Computed values

## a free-standing (001) film of 6 cation layers cut from polar orthorhombic (Pca21) HfO2, polar axis c, at +1.5% biaxial strain, bare, faces named by its polarization as cut
r2SCAN+rVV10 results
remark: not checked against measurements; the film left that phase as it relaxed, and what it became depends on the search
surface excess energy per unit area, averaged over both sides and referenced to the equally strained crystal: 1.899 J/m^2
E − E_bulk(monoclinic P21/c, unstrained): 600.7 meV per cation
ΔE_vac (P+ surface minus P− surface): 0.00 eV

## freestanding ZrO2 membrane with (111) faces and 4 cation layers, derived from the polar oIII polymorph (Pca2_1), polar axis ∥ c, adsorbate-free
LDA on r2SCAN+rVV10 geometries results
remark: not checked against measurements; includes the effect of the field from its faces' net charge
surface excess energy per unit area relative to the parent crystal, averaged over both sides: 1.504 J/m^2
E_rel (reference: bulk monoclinic P21/c): 576.9 meV per cation